When aqueous-phase [TiO(CH4N2O)(OH)2(H2O)2] (octahedral, singlet, ligand bound by 1 carbonyl O; ligand, in any protonation state: urea) is calculated with B3LYP-D4/C-PCM with 12 explicit outer waters, the mean bond length from Ti to the ligand's carbonyl O is 2.140 Å, the mean bond length ⟨Ti–O_oxo⟩ is 1.678 angstrom, the average Ti–OH bond length is 1.908 angstrom, the d_avg(Ti–OH₂) is 2.383 angstrom, the H-bond count with outer waters (solute as donor) is 7 and the number of hydrogen bonds donated to the solute by outer-shell water molecules is 6. We ran B3LYP-D4/C-PCM with 12 explicit outer waters on [Ti(C5H7O2)(OH)(H2O)3]²⁺(aq) (octahedral, singlet, ligand bound by 2 carbonyl O; ligand, in any protonation state: acetylacetonate) and found that its mean bond length from Ti to the ligand's carbonyl O is 1.957 Å, its average Ti–OH bond length is 1.746 angstrom, its d_avg(Ti–OH₂) is 2.070 angstrom, its H-bond count with outer waters (solute as donor) is 7 and its number of hydrogen bonds donated to the solute by outer-shell water molecules is 2.